Computed values

compound  space group  case  method  remark  result
NbCrPt14  P-1, triclinic  -  r²SCAN  doubtful  ΔH_f -0.29 eV/atom
CaMgPt2Al  I-4m2, tetragonal  -  rev-vdW-DF2  -  electronic DOS in a window of about ±0.2 eV centered on the Fermi energy 0.403 states/eV per atom
(001) NbMn4P2 surface  P4_2/mnm, tetragonal  slab thickness = 7.2 Å  r²SCAN  -  ⟨d_NN⟩ 2.227 Å; extent of the slab's atomic coordinates along the surface normal 5.684 Å; shortest interatomic distance 2.016 Å
ScNbRuRh  F-43m  (110) surface, 8.9 Å film  r2SCAN+D3(BJ)-ATM  -  work function 4.20 eV
AgCo2NiF8  -  slab cut parallel to the (010) plane, roughly 10 angstroms thick, using the ordered phase's crystallographic axes, outermost fluorine atoms replaced by bromine  r²SCAN  -  work function 6.19 eV
sodium ferrite (NaFeO2)  Pc, monoclinic  Mn dopant on a Fe site, 1-in-8 replacement  HSE06  -  unit-cell parameter a 5.756 Å; b 6.992 Å; lattice parameter c 5.431 Å; ⟨d⟩ from the doped site to its 4 NNs 1.863 Å; relative change in mean atomic volume 0.142 %
CaNi2Ga  P6_3/mmc, hexagonal  neutral Ni antisite on the Ga site, 32 atoms per supercell  r²SCAN  -  electronic DOS in a window of about ±0.4 eV centered on the Fermi energy 0.643 states/eV per atom
La2AgF8  C2/m, monoclinic  Ca dopant on a La site, 1-in-6 replacement  r²SCAN  -  energy of substitution 4.02 eV
Mg3Nb6O11  P-3m1, trigonal  Zr dopant on a Nb site, 1-in-12 replacement  r2SCAN+D3(BJ)  -  calculated HOMO-LUMO energy gap ΔE_HL 0.000 eV
NbMoPt14  P4/mmm  neutral Pt vacancy (site 1 of 5), 32-atom cell, from the pure elements  r²SCAN  -  ΔE_f 0.97 eV
Hf2Zr2S3Se5  Pm, monoclinic  Ti dopant on a Zr site (next to 1 S and 5 Se), 1-in-4 replacement  r2SCAN+D3(BJ)-ATM  -  calculated max. energy gap near E_F 0.521 eV; calculated HOMO-LUMO energy gap ΔE_HL 0.521 eV
Ga4Se3S  C2/m  sheet, 3 layers  rVV10  -  harmonic mean of the directional hole effective masses 1.927 m_e
Rb2Co2NiS4  Fmmm, orthorhombic  Pd dopant on a Ni site, 1-in-4 replacement  r2SCANh  doubtful: the cells may be in different spin or electronic states, so their differences needn't come from the stated change  calculated max. energy gap near E_F 1.472 eV; calculated HOMO-LUMO energy gap ΔE_HL 1.472 eV; max. atomic spin moment m_s 1.097 μ_B
(11-20) Mo4GaGeC2 surface  P-6m2, hexagonal  slab thickness = 7.7 Å  r2SCAN+SOC  -  electronic DOS in a window of about ±0.2 eV centered on the Fermi energy 0.554 states/eV per atom
Zr2ZnGa3  R-3m, rhombohedral  Hf dopant on a Zr site, 1-in-8 replacement  r²SCAN  -  unit-cell parameter a 5.254 Å; lattice parameter c 12.63 Å; ⟨d⟩ from the doped site to its 16 NNs 3.091 Å; relative change in mean atomic volume -0.303 %
(100) SrZnGa surface  Imm2, orthorhombic  slab thickness = 6.9 Å  PET-OMat-S (machine-learned potential)  -  surface formation energy 0.66 J/m²
ordered ZnSe0.5Te0.5  P3m1, trigonal  neutral vacancy on the Zn sublattice (site 4 of 8), 48-atom supercell, elemental reference states  SevenNet-l3i5 (machine-learned potential)  -  ΔE_f 2.85 eV
InGa3N3As  Cm, monoclinic  -  MACE-MPA-0 (machine-learned potential)  -  incompressibility 94 GPa
MnFe8  I4/mmm, tetragonal  -  PET-OMat-S (machine-learned potential)  -  frequency of the lowest Γ-point optical mode (negative values denote imaginary frequencies) 137.4 cm-1
(001) Sc2SbSe surface  Pmmn, orthorhombic  slab thickness = 20.7 Å  v2-sregTM  -  work function 4.53 eV
La2YLuO4Te2  Amm2, orthorhombic  -  B3PW91  -  calculated E_g 2.60 eV
Sc4CoPd2Zn  R-3m, rhombohedral  neutral vacancy on the Sc sublattice (next to 1 Co, 4 Pd, 6 Sc and 3 Zn), 32 atoms per supercell  BEEF-vdW  -  electronic DOS in a window of about ±0.4 eV centered on the Fermi energy 0.668 states/eV per atom
yttrium orthovanadate (YVO4)  I4_1/amd, tetragonal  Sc dopant on a vanadium site, 1-in-6 replacement  BEEF-vdW  -  total spin magnetic moment of the cell 2.001 μ_B; max. atomic spin moment m_s 0.323 μ_B
Ca2WO5  C2, monoclinic  -  HSE06  -  calculated max. energy gap near E_F 5.169 eV; calculated HOMO-LUMO energy gap ΔE_HL 5.169 eV
NbWV2S8  Imm2, orthorhombic  -  r2SCAN+D3(BJ)  -  electronic DOS in a window of about ±0.4 eV centered on the Fermi energy 0.326 states/eV per atom; spin polarisation near the Fermi level -8.99 %; max. atomic spin moment m_s 0.993 μ_B
K4AgCl5  I4  (100) surface, 4.8 Å film  PBEsol  -  surface formation energy 0.18 J/m²
Hf3Pt2NiAl3  P-62m  -  r²SCAN  -  unit-cell parameter a 7.049 Å; lattice parameter c 3.504 Å; ρ_calc 11.73 g/cm3; ⟨d_NN⟩ 2.623 Å; average distance from Hf to its 11 nearest neighbors 2.919 Å
ordered GaP0.5As0.5  -  slab cut parallel to the (110) plane, thickness of about 10 Å, with substitution of the outermost As by N  HISS  doubtful: the cells may differ in a second way, such as a distortion that only some of them made, so their differences needn't come from the stated change  calculated minimum direct band gap 1.069 eV
Ba2LaRuO6  P-1, triclinic  neutral vacancy on the O sublattice (site 2 of 3), 30 atoms per supercell  HSE06  not the ground state; doubtful  calculated max. energy gap near E_F 0.760 eV
Pd3PtSn8  Pm-3m  -  PET-MAD-S 1.6 (machine-learned potential)  -  G_Hill 20.95 GPa; E_Hill 57.85 GPa; highest zone-center phonon frequency of the computed cell 155.2 cm-1; PtSn2–PdSn2 mixing energy (Fm-3m endmembers as reference) 2.134 meV per atom; Voigt-Reuss-Hill Poisson ratio ν_VRH 0.381; isotropic aggregate V_P 3.508 km/s
Zn3Ga2Se6  R3, rhombohedral  neutral vacancy on the Ga sublattice (site 2 of 2), 44 atoms per supercell  DSH  -  calculated max. energy gap near E_F 1.743 eV; max. atomic spin moment m_s 0.396 μ_B
(110) ScPdIn2 surface  C2/m, monoclinic  slab thickness = 9.0 Å  r2SCAN+D3(BJ)  doubtful: it includes the strain energy of another functional's geometry  surface formation energy 1.32 J/m²